First-principles data

Crystal; Case; Theory; ΔE_vac vs. the unmodified surface (referenced to the potential deep in the slab) [eV]
α-quartz SiO2(0001) after exchange of 0.7 O/nm² for Cl at a Cl:O ratio of 2:1, starting from the bare siloxane termination; 1.44 nm² surface cell; HSE06//r2SCAN+rVV10; 0.00